DFT results

Q: What does r²SCAN give for Cu6ScZn6 in Immm, No. 71?
A: The Sc-site V_zz is 0.84 ×10²¹ V/m², the Sc quadrupolar asymmetry parameter η_Q is 0.14, the Sc quadrupolar coupling magnitude is 4.45 MHz and the highest NQR transition frequency for Sc is 0.952 MHz.

Q: What does r2SCAN+U give for HfO6Sr2V in C2/m, No. 12?
A: The Sr-site V_zz is -2.79 ×10²¹ V/m², the Sr quadrupolar asymmetry parameter η_Q is 0.67, the Sr quadrupolar coupling magnitude is 20.6 MHz, the highest NQR transition frequency for Sr is 3.30 MHz, the Hf-site V_zz is 8.64 ×10²¹ V/m² and the Hf quadrupolar asymmetry parameter η_Q is 0.24.

Q: What does r²SCAN give for Ge3Ir4NbY2 in P-4m2, No. 115?
A: The Y-site V_zz is 2.29 ×10²¹ V/m², the Y quadrupolar asymmetry parameter η_Q is 0.70, the Nb-site V_zz is 1.85 ×10²¹ V/m², the Nb quadrupolar asymmetry parameter η_Q is 0.00, the Nb quadrupolar coupling magnitude is 14.3 MHz and the highest NQR transition frequency for Nb is 2.39 MHz.

Task: estimate the r²SCAN result for Y3PdAl3Si2 in P-62m.
Answer: Al-site V_zz -1.65 ×10²¹ V/m², Al quadrupolar asymmetry parameter η_Q 0.06, Al quadrupolar coupling magnitude 5.84 MHz, highest NQR transition frequency for Al 1.75 MHz, Si-site V_zz -3.81 ×10²¹ V/m² and Si quadrupolar asymmetry parameter η_Q 0.00